DFT results

Formula  Symmetry  System  Functional  Remark  Result
CuSrSe2  Cmcm, orthorhombic  (001) in-plane biaxial strain of +1.2%  HSE06 hybrid DFT  -  calculated band gap 0.0 eV
Ga2HgFeSr  P4/mmm, tetragonal  -  PBEsol+DMFT  not the ground state  largest paramagnetic-state d-shell local moment at long times 0.479 μ_B; largest unscreened (instantaneous) d-shell local moment 1.812 μ_B; QP mass enhancement 1.407
scheelite LuNbO4  I41/a  +2.4% biaxial strain in the (001) plane  r2SCAN meta-GGA  doubtful: two programs disagree under PBEsol  strain energy E_s 13.70 meV atom⁻¹
IrNaF6  R-3m, rhombohedral  -  HSE06 hybrid DFT  -  highest spin magnetic moment among all atomic sites 1.383 μ_B